DFT results

Mo migration by the interstitial mechanism in SiC (3C, charge +1, unpaired electrons: 1) was studied in r2SCAN (remark: this method missed its lab check), where its migration energy E_m for 3D transport equals 1.72 eV. Ni migration by the interstitial mechanism in Al2O3 (corundum, charge +2, unpaired electrons: 2) was studied in RPA+ on HSE06's orbitals (remark: By the program's test, r2SCAN's top is a crossing of two electronic states, and not a smooth saddle; this method missed its lab check), where its migration energy E_m for 3D transport equals 3.49 eV. F migration by the vacancy mechanism in Y2O3 (bixbyite, on O's site, paired with a vacancy of O, charge +3) was studied in HSE06 (remark: The guest and the vacancy have formal charges of one sign, so they may repel, and be kept together only by the definition; this method missed its lab check), where its migration energy E_m for 3D transport equals 1.08 eV. Within HSE06, sodium hopping between interstitial positions in zinc-blende boron nitride (+1 charge state) is found to have a migration barrier for 3D percolation of 1.82 eV. Within r2SCAN, zinc vacancy migration in wurtzite zinc monoxide (-2 charge state) (remark: not checked against measurements) is found to have a 1NN hop barrier (d = 3.21 Å) of 0.97 eV. Sulfur vacancy migration in rock-salt scandium monosulphide (path: the easiest) was studied in r2SCAN on a learned potential's paths, where its barrier height for migration equals 2.30 eV. Li migration by the interstitial mechanism in C (diamond-cubic, charge +1) was studied in HSE06, where its migration energy E_m for 3D transport equals 1.92 eV. Within HSE06, antimony hopping between interstitial positions in rutile tin(IV) oxide (+3 charge state) is found to have a migration energy barrier along the [1 -1 0] direction of 1.39 eV. Within RPA+ on HSE06's orbitals, copper hopping between interstitial positions in β-gallium sesquioxide (+2 charge state, unpaired electrons: 1) (remark: this method missed its lab check) is found to have a diffusion barrier along [0 1 0] of 0.24 eV. Lanthanum hopping between interstitial positions in cubic lanthanum sesquioxide (Ia-3) (ion charge: 3, path: the easiest) was studied in r2SCAN on a learned potential's paths, where its barrier height for migration equals 1.11 eV. Antimony hopping between interstitial positions in ordered zinc-blende SiGe (+1 charge state) was studied in r2SCAN (remark: In r2SCAN a form with the displaced host atom further from the guest, or the host further rearranged, lies up to 0.2 eV below the lowest compact form; In r2SCAN the search met a form with two or more host atoms on other elements' sites, 1.3 eV under the path's top), where its migration energy E_m for 3D transport equals 0.99 eV. Within RPA+ on HSE06's orbitals, zirconium hopping between interstitial positions in zinc-blende ZnSe (+1 charge state, unpaired electrons: 3) (remark: The search reached its limit of time before it had tried every likely hop, so a lower path is likelier than usual; If the spin changes on the way, to 1 unpaired electrons, the barrier in r2SCAN could be as low as 0.78 eV; this method missed its lab check) is found to have a migration energy E_m for 3D transport of 1.66 eV. Manganese hopping between interstitial positions in wurtzite aluminium nitride (+2 charge state, unpaired electrons: 5) was studied in HSE06 (remark: r2SCAN's value in the smaller cell, where this and the later corrections are taken, differs from the larger cell's by 0.20 eV; this method missed its lab check), where its migration energy barrier E_m within the (0 0 1) plane equals 1.27 eV. Silicon hopping between interstitial positions in zinc-blende gallium monophosphide (+2 charge state) was studied in r2SCAN, where its migration barrier for 3D percolation equals 0.99 eV. Titanium hopping between interstitial positions in β-trisilicon tetranitride (+2 charge state, unpaired electrons: 2) was studied in HSE06 (remark: this method missed its lab check), where its diffusion barrier along [0 0 1] equals 0.70 eV. Hafnium hopping between interstitial positions in wurtzite gallium mononitride (+4 charge state) was studied in HSE06 (remark: In r2SCAN a form with the displaced host atom further from the guest, or the host further rearranged, lies up to 0.2 eV below the lowest compact form; this method missed its lab check), where its migration energy barrier E_m within the (0 0 1) plane equals 1.70 eV.